Calculated properties

With PBE0-D3(BJ)//ωB97X-D3(BJ), we obtain for gaseous FeOBr (name: bromooxoiron) (remark: not checked against measurements; the double hybrid and the other functionals disagree) an adiabatic ionization energy of 10.13 eV.
Calculations on gaseous TiF4(CO) (name: carbonyltetrafluorotitanium) with ωB97M-V//ωB97X-D3(BJ) (remark: not checked against measurements; DFT may falsely share the charge between the ion's pieces) yield an adiabatic ionization energy (the cation is in loosely held pieces) of 12.38 eV.
Calculations on gaseous CoF2(OH) (name: difluoro(hydroxo)cobalt) with r²SCAN-D4//ωB97X-D3(BJ) (remark: not checked against measurements; a ground state's spin is unsure) yield an adiabatic ionization energy of 11.34 eV.
With ωB97M-V//ωB97X-D3(BJ), we obtain for gaseous AlEtCl (name: chloro(ethyl)aluminium) an adiabatic ionization energy of 6.73 eV.
Calculations on gaseous AsH2Et (name: ethylarsine) with r²SCAN-D4//ωB97X-D3(BJ) yield an adiabatic ionization energy of 8.72 eV.
With r²SCAN-D4//ωB97X-D3(BJ), we obtain for gaseous GeFI (name: fluoroiodogermylene) (remark: not checked against measurements) an adiabatic ionization energy of 9.43 eV and an adiabatic electron affinity of 1.49 eV.
Calculations on gaseous AlCl3 (name: aluminium trichloride) with r²SCAN-D4//ωB97X-D3(BJ) yield an adiabatic ionization energy of 11.13 eV.
With ωB97M-V//ωB97X-D3(BJ), we obtain for gaseous SeO2Br (name: bromodioxoselenium) (remark: not checked against measurements) an adiabatic ionization energy (the cation is rearranged) of 8.93 eV, a vertical electron affinity of 3.99 eV, an adiabatic electron affinity of 4.50 eV and an anion vertical detachment energy of 4.70 eV.
With ωB97M-V//ωB97X-D3(BJ), we obtain for gaseous SbCl2(OH2) (name: aquadichloroantimony) (remark: not checked against measurements) an adiabatic ionization energy of 7.14 eV.
Calculations on gaseous WO2(OEt) (name: ethoxodioxotungsten) with ωB97M-V//ωB97X-D3(BJ) (remark: not checked against measurements) yield an adiabatic ionization energy of 8.74 eV.
Calculations on gaseous NH2CH with ωB97M-V//ωB97X-D3(BJ) (remark: not checked against measurements) yield an adiabatic ionization energy of 8.23 eV.
Calculations on gaseous GaH2(thf) (name: dihydrido(tetrahydrofuran)gallium) with ωB97M-V//ωB97X-D3(BJ) (remark: not checked against measurements) yield an adiabatic ionization energy of 5.19 eV.
Calculations on gaseous GeCpMe2 (name: (cyclopentadienyl)dimethylgermanium) with ωB97M-V//ωB97X-D3(BJ) (remark: not checked against measurements) yield an adiabatic ionization energy of 5.73 eV.
With B2GP-PLYP-D3(BJ)//ωB97X-D3(BJ), we obtain for gaseous RhOF2 (name: difluorooxorhodium) (remark: not checked against measurements; a ground state's spin is unsure) an adiabatic ionization energy of 10.98 eV.
Calculations on gaseous InMe2(C2H4) (name: (ethylene)dimethylindium) with ωB97M-V//ωB97X-D3(BJ) (remark: not checked against measurements) yield an adiabatic ionization energy of 5.45 eV.
With B2GP-PLYP-D3(BJ)//ωB97X-D3(BJ), we obtain for gaseous SiH2Cl (name: chlorosilyl radical) an adiabatic ionization energy of 7.82 eV and an adiabatic electron affinity of 1.74 eV.
Calculations on gaseous WCl5(NHMe) (name: pentachloro(methylamido)tungsten) with ωB97M-V//ωB97X-D3(BJ) (remark: not checked against measurements; the ion is at best metastable) yield an adiabatic ionization energy of 8.96 eV.
With PBE0-D3(BJ)//ωB97X-D3(BJ), we obtain for gaseous Mo(MeCp)(CO)2 (name: dicarbonyl(methylcyclopentadienyl)molybdenum) (remark: a ground state's spin is unsure) an adiabatic ionization energy of 6.81 eV.
With ωB97M-V//ωB97X-D3(BJ), we obtain for gaseous MnO3 (name: manganese trioxide) (remark: not checked against measurements; unsure, as CCSD(T) disagrees; the double hybrid and the other functionals disagree; spin-contaminated) an adiabatic ionization energy (the cation is rearranged) of 10.16 eV.
With B2GP-PLYP-D3(BJ)//ωB97X-D3(BJ), we obtain for gaseous AlCl2(NMe2) (name: dichloro(dimethylamido)aluminium) (remark: not checked against measurements) an adiabatic ionization energy of 8.43 eV, an adiabatic electron affinity of 0.64 eV and an anion vertical detachment energy of 1.74 eV.
Calculations on gaseous hfac (name: the neutral radical of the hexafluoroacetylacetonato ligand) with r²SCAN-D4//ωB97X-D3(BJ) (remark: not checked against measurements; the ion is at best metastable) yield an adiabatic ionization energy (the cation is rearranged) of 10.07 eV.
With CCSD(T)//ωB97X-D3(BJ), we obtain for gaseous RuO2Br (name: bromodioxoruthenium) (remark: not checked against measurements; a ground state's spin is unsure) an adiabatic ionization energy of 10.24 eV.
With r²SCAN-D4//ωB97X-D3(BJ), we obtain for gaseous HN3 (name: hydrazoic acid) an adiabatic ionization energy of 10.65 eV.
Calculations on gaseous SiHF3 (name: trifluorosilane) with r²SCAN-D4//ωB97X-D3(BJ) yield an adiabatic ionization energy of 12.60 eV.
With ωB97M-V//ωB97X-D3(BJ), we obtain for gaseous Co(OAc)2 (name: bis(acetato)cobalt) (remark: not checked against measurements) an adiabatic ionization energy of 8.85 eV, a vertical electron affinity of 0.23 eV, an adiabatic electron affinity (the anion is rearranged) of 1.04 eV and an anion vertical detachment energy (the anion is rearranged) of 2.34 eV.
With PBE0-D3(BJ)//ωB97X-D3(BJ), we obtain for gaseous Ga(CF3) (name: (trifluoromethyl)gallium) (remark: not checked against measurements) an adiabatic ionization energy of 8.35 eV, a vertical electron affinity of 0.60 eV, an adiabatic electron affinity of 0.67 eV and an anion vertical detachment energy of 0.73 eV.
Calculations on gaseous La(SiH3)2 (name: bis(silyl)lanthanum) with ωB97M-V//ωB97X-D3(BJ) (remark: not checked against measurements) yield an adiabatic ionization energy (the cation is rearranged) of 5.18 eV.
With B2GP-PLYP-D3(BJ)//ωB97X-D3(BJ), we obtain for gaseous SiBr3 (name: tribromosilyl radical) an adiabatic ionization energy of 7.57 eV.
Calculations on gaseous MoF4(OH) (name: tetrafluoro(hydroxo)molybdenum) with CCSD(T)//ωB97X-D3(BJ) (remark: not checked against measurements; a structure keeps a stray imaginary mode) yield an adiabatic ionization energy of 9.58 eV.
With PBE0-D3(BJ)//ωB97X-D3(BJ), we obtain for gaseous Cu(OH)(dmap) (name: (1-dimethylamino-2-propoxo)(hydroxo)copper) (remark: not checked against measurements; a ground state's spin is unsure; the ion is at best metastable) an adiabatic ionization energy of 8.07 eV.
Calculations on gaseous GaMe2(iPr) (name: isopropyldimethylgallium) with B2GP-PLYP-D3(BJ)//ωB97X-D3(BJ) (remark: not checked against measurements) yield an adiabatic ionization energy of 7.69 eV.
With r²SCAN-D4//ωB97X-D3(BJ), we obtain for gaseous CuCp(N2) (name: (cyclopentadienyl)(dinitrogen)copper) (remark: not checked against measurements; a structure keeps a stray imaginary mode) an adiabatic ionization energy of 7.68 eV.